First-principles data

At the TASK level, nitrogen on the oxygen site near the interface of SiO2 on polar-face Al0.25Ga0.75N (interface 2, Al0.25Ga0.75N (000-1) (N face)/amorphous SiO2, d = 1.2 Å into the SiO2, site bonded to 2 Si atoms) (remark: one site in one model; shallow levels aren't counted; includes a wider rearrangement of the stack) shows a lowest-energy charge state with the Fermi level at the Al0.25Ga0.75N valence band edge of 2 e and a q(EF = E_CBM), Al0.25Ga0.75N of -1 e.